Calculated properties

compound; case; functional; result
an isolated pair of neutral Ti and As atoms; lowest electronic state found, spin-unrestricted; scalar-relativistic r2SCAN; "⟨S²⟩ at 1.2 Å 3.76; ⟨S²⟩ at 1.3 Å 3.76; ⟨S²⟩ at 1.4 Å 3.76; ⟨S²⟩ at 1.5 Å 3.76; ⟨S²⟩ at 1.6 Å 3.77; ⟨S²⟩ at 1.8 Å 0.77"
Co + Hg system (two neutral atoms in free space); spin-polarized (unrestricted), lowest state found; scalar-relativistic r2SCAN; "⟨S²⟩ at 1.4 Å 0.82; ⟨S²⟩ at 1.5 Å 1.15; ⟨S²⟩ at 1.6 Å 1.34; ⟨S²⟩ at 1.8 Å 3.78; ⟨S²⟩ at 2 Å 3.78; ⟨S²⟩ at 2.2 Å 3.78"
Cd + W system (two neutral atoms in free space); spin-polarized (unrestricted), lowest state found; scalar-relativistic r2SCAN; "⟨S²⟩ at 1.5 Å 6.19; ⟨S²⟩ at 1.6 Å 6.15; ⟨S²⟩ at 1.8 Å 12.02; ⟨S²⟩ at 2 Å 12.02; ⟨S²⟩ at 2.2 Å 12.02; ⟨S²⟩ at 2.4 Å 12.02"
K + Cu system (two neutral atoms in free space); spin-polarized (unrestricted), lowest state found; scalar-relativistic r2SCAN; "⟨S²⟩ at 0.5 Å 2.01; ⟨S²⟩ at 0.6 Å 2.01; ⟨S²⟩ at 0.7 Å 0.00; ⟨S²⟩ at 0.8 Å 0.00; ⟨S²⟩ at 0.9 Å 0.00; ⟨S²⟩ at 1 Å 0.00"
Na + Mn system (two neutral atoms in free space); spin-polarized (unrestricted), lowest state found; scalar-relativistic r2SCAN; "⟨S²⟩ at 1.6 Å 6.28; ⟨S²⟩ at 1.8 Å 6.34; ⟨S²⟩ at 2 Å 6.40; ⟨S²⟩ at 2.2 Å 6.48; ⟨S²⟩ at 2.4 Å 6.55; ⟨S²⟩ at 2.6 Å 12.02"
Na + Ti system (two neutral atoms in free space); spin-polarized (unrestricted), lowest state found; scalar-relativistic r2SCAN; ⟨S²⟩ at 2.6 Å 3.94
Os + Pb system (two neutral atoms in free space); spin-polarized (unrestricted), lowest state found; scalar-relativistic r2SCAN; "⟨S²⟩ at 1 Å 0.00; ⟨S²⟩ at 1.1 Å 0.00; ⟨S²⟩ at 1.2 Å 0.00; ⟨S²⟩ at 1.3 Å 0.00; ⟨S²⟩ at 1.4 Å 0.00; ⟨S²⟩ at 1.5 Å 0.00"
Ru + Ag system (two neutral atoms in free space); spin-polarized (unrestricted), lowest state found; scalar-relativistic r2SCAN; "⟨S²⟩ at 0.8 Å 3.76; ⟨S²⟩ at 0.9 Å 3.76; ⟨S²⟩ at 1 Å 3.76; ⟨S²⟩ at 1.1 Å 3.76; ⟨S²⟩ at 1.2 Å 3.76; ⟨S²⟩ at 1.3 Å 3.76"
Cd + Xe system (two neutral atoms in free space); spin-polarized (unrestricted), lowest state found; scalar-relativistic r2SCAN; "⟨S²⟩ at 0.8 Å 2.08; ⟨S²⟩ at 0.9 Å 0.00; ⟨S²⟩ at 1 Å 0.00; ⟨S²⟩ at 1.1 Å 0.00; ⟨S²⟩ at 1.2 Å 0.00; ⟨S²⟩ at 1.3 Å 0.00"
Cu + Ta system (two neutral atoms in free space); spin-polarized (unrestricted), lowest state found; scalar-relativistic r2SCAN; "⟨S²⟩ at 0.8 Å 6.02; ⟨S²⟩ at 0.9 Å 6.03; ⟨S²⟩ at 1 Å 6.03; ⟨S²⟩ at 1.1 Å 6.03; ⟨S²⟩ at 1.2 Å 6.03; ⟨S²⟩ at 1.3 Å 6.03"
S + Ar system (two neutral atoms in free space); spin-polarized (unrestricted), lowest state found; scalar-relativistic r2SCAN; "⟨S²⟩ at 0.15 Å 2.00; ⟨S²⟩ at 0.2 Å 2.00; ⟨S²⟩ at 0.25 Å 2.00; ⟨S²⟩ at 0.3 Å 2.00; ⟨S²⟩ at 0.35 Å 0.00; ⟨S²⟩ at 0.4 Å 0.00"
Sr + W system (two neutral atoms in free space); spin-polarized (unrestricted), lowest state found; scalar-relativistic r2SCAN; "⟨S²⟩ at 2.4 Å 6.35; ⟨S²⟩ at 2.6 Å 12.04; ⟨S²⟩ at 2.8 Å 12.03"
Cr + Cu system (two neutral atoms in free space); spin-polarized (unrestricted), lowest state found; scalar-relativistic r2SCAN; "⟨S²⟩ at 1.2 Å 8.76; ⟨S²⟩ at 1.3 Å 8.77; ⟨S²⟩ at 1.4 Å 8.78; ⟨S²⟩ at 1.5 Å 8.79; ⟨S²⟩ at 1.6 Å 8.81; ⟨S²⟩ at 1.8 Å 8.83"
Tc + Ag system (two neutral atoms in free space); spin-polarized (unrestricted), lowest state found; scalar-relativistic r2SCAN; "⟨S²⟩ at 1.4 Å 2.03; ⟨S²⟩ at 1.5 Å 6.01; ⟨S²⟩ at 1.6 Å 6.01; ⟨S²⟩ at 1.8 Å 6.03; ⟨S²⟩ at 2 Å 6.10; ⟨S²⟩ at 2.2 Å 6.11"
Mn + Cs system (two neutral atoms in free space); spin-polarized (unrestricted), lowest state found; scalar-relativistic r2SCAN; "⟨S²⟩ at 0.3 Å 0.00; ⟨S²⟩ at 0.35 Å 2.01; ⟨S²⟩ at 0.4 Å 2.01; ⟨S²⟩ at 0.45 Å 0.00; ⟨S²⟩ at 0.5 Å 0.00; ⟨S²⟩ at 0.6 Å 0.00"
an isolated pair of neutral Cu and Pd atoms; lowest electronic state found, spin-unrestricted; scalar-relativistic r2SCAN; "⟨S²⟩ at 1.3 Å 0.76; ⟨S²⟩ at 1.4 Å 0.76; ⟨S²⟩ at 1.5 Å 0.76; ⟨S²⟩ at 1.6 Å 0.76; ⟨S²⟩ at 1.8 Å 0.76; ⟨S²⟩ at 2 Å 0.76"
Ne + Sn system (two neutral atoms in free space); spin-polarized (unrestricted), lowest state found; scalar-relativistic r2SCAN; "⟨S²⟩ at 0.2 Å 0.00; ⟨S²⟩ at 0.25 Å 0.00; ⟨S²⟩ at 0.3 Å 0.00; ⟨S²⟩ at 0.35 Å 0.00; ⟨S²⟩ at 0.4 Å 0.00; ⟨S²⟩ at 0.45 Å 0.00"
Xe + La system (two neutral atoms in free space); spin-polarized (unrestricted), lowest state found; scalar-relativistic r2SCAN; ⟨S²⟩ at 3.75 Å 3.75
Ga–Ga pair (neutral atoms, isolated); spin-polarized (unrestricted), lowest state found; scalar-relativistic r2SCAN; "⟨S²⟩ at 1.2 Å 2.01; ⟨S²⟩ at 1.3 Å 2.01; ⟨S²⟩ at 1.4 Å 2.01; ⟨S²⟩ at 1.5 Å 2.01; ⟨S²⟩ at 1.6 Å 2.01; ⟨S²⟩ at 1.8 Å 2.01"
Ni + Te system (two neutral atoms in free space); spin-polarized (unrestricted), lowest state found; scalar-relativistic r2SCAN; ⟨S²⟩ at 2.2 Å 2.02
Ru + W system (two neutral atoms in free space); spin-polarized (unrestricted), lowest state found; scalar-relativistic r2SCAN; "⟨S²⟩ at 0.35 Å 2.00; ⟨S²⟩ at 0.4 Å 0.81; ⟨S²⟩ at 0.45 Å 6.02; ⟨S²⟩ at 0.5 Å 6.00; ⟨S²⟩ at 0.6 Å 6.00; ⟨S²⟩ at 0.7 Å 6.00"
Na + W system (two neutral atoms in free space); spin-polarized (unrestricted), lowest state found; scalar-relativistic r2SCAN; "⟨S²⟩ at 0.25 Å 0.77; ⟨S²⟩ at 0.3 Å 3.75; ⟨S²⟩ at 0.35 Å 3.75; ⟨S²⟩ at 0.4 Å 3.75; ⟨S²⟩ at 0.45 Å 3.76; ⟨S²⟩ at 0.5 Å 3.76"
Ni + Cd system (two neutral atoms in free space); spin-polarized (unrestricted), lowest state found; scalar-relativistic r2SCAN; "⟨S²⟩ at 0.7 Å 0.00; ⟨S²⟩ at 0.8 Å 0.00; ⟨S²⟩ at 0.9 Å 2.01; ⟨S²⟩ at 1 Å 2.01; ⟨S²⟩ at 1.1 Å 2.01; ⟨S²⟩ at 1.2 Å 0.00"
Cu + Rh system (two neutral atoms in free space); spin-polarized (unrestricted), lowest state found; scalar-relativistic r2SCAN; "⟨S²⟩ at 0.3 Å 0.00; ⟨S²⟩ at 0.35 Å 0.00; ⟨S²⟩ at 0.4 Å 0.00; ⟨S²⟩ at 0.45 Å 0.00; ⟨S²⟩ at 0.5 Å 0.87; ⟨S²⟩ at 0.6 Å 0.00"
Y + Ag system (two neutral atoms in free space); spin-polarized (unrestricted), lowest state found; scalar-relativistic r2SCAN; "⟨S²⟩ at 0.3 Å 2.03; ⟨S²⟩ at 0.35 Å 2.02; ⟨S²⟩ at 0.4 Å 0.78; ⟨S²⟩ at 0.45 Å 2.03; ⟨S²⟩ at 0.5 Å 1.01; ⟨S²⟩ at 0.6 Å 6.01"
P + Y system (two neutral atoms in free space); spin-polarized (unrestricted), lowest state found; scalar-relativistic r2SCAN; "⟨S²⟩ at 0.2 Å 0.00; ⟨S²⟩ at 0.25 Å 0.00; ⟨S²⟩ at 0.3 Å 0.00; ⟨S²⟩ at 0.35 Å 0.00; ⟨S²⟩ at 0.4 Å 0.00; ⟨S²⟩ at 0.45 Å 0.00"
Rb + Ba system (two neutral atoms in free space); spin-polarized (unrestricted), lowest state found; scalar-relativistic r2SCAN; "⟨S²⟩ at 0.8 Å 0.76; ⟨S²⟩ at 0.9 Å 0.76; ⟨S²⟩ at 1 Å 0.76; ⟨S²⟩ at 1.1 Å 0.76; ⟨S²⟩ at 1.2 Å 0.76; ⟨S²⟩ at 1.3 Å 0.82"
Mg + Zr system (two neutral atoms in free space); spin-polarized (unrestricted), lowest state found; scalar-relativistic r2SCAN; "⟨S²⟩ at 0.5 Å 2.02; ⟨S²⟩ at 0.6 Å 0.00; ⟨S²⟩ at 0.7 Å 0.00; ⟨S²⟩ at 0.8 Å 0.00; ⟨S²⟩ at 0.9 Å 0.00; ⟨S²⟩ at 1 Å 6.15"
Ne + Se system (two neutral atoms in free space); spin-polarized (unrestricted), lowest state found; scalar-relativistic r2SCAN; "⟨S²⟩ at 0.45 Å 0.00; ⟨S²⟩ at 0.5 Å 0.55; ⟨S²⟩ at 0.6 Å 0.00; ⟨S²⟩ at 0.7 Å 0.00; ⟨S²⟩ at 0.8 Å 0.00; ⟨S²⟩ at 0.9 Å 0.00"
Cr + Xe system (two neutral atoms in free space); spin-polarized (unrestricted), lowest state found; scalar-relativistic r2SCAN; "⟨S²⟩ at 2.2 Å 12; ⟨S²⟩ at 2.4 Å 12; ⟨S²⟩ at 2.6 Å 12; ⟨S²⟩ at 2.8 Å 12; ⟨S²⟩ at 3 Å 12; ⟨S²⟩ at 3.25 Å 12"
Y–Y pair (neutral atoms, isolated); spin-polarized (unrestricted), lowest state found; scalar-relativistic r2SCAN; "⟨S²⟩ at 1.3 Å 6.01; ⟨S²⟩ at 1.4 Å 6.01; ⟨S²⟩ at 1.5 Å 6.01; ⟨S²⟩ at 1.6 Å 6.01; ⟨S²⟩ at 1.8 Å 6.02; ⟨S²⟩ at 2 Å 0.00"
Ne + Ga system (two neutral atoms in free space); spin-polarized (unrestricted), lowest state found; scalar-relativistic r2SCAN; "⟨S²⟩ at 1.6 Å 0.76; ⟨S²⟩ at 1.8 Å 0.76; ⟨S²⟩ at 2 Å 0.76; ⟨S²⟩ at 2.2 Å 0.76; ⟨S²⟩ at 2.4 Å 0.76; ⟨S²⟩ at 2.6 Å 0.76"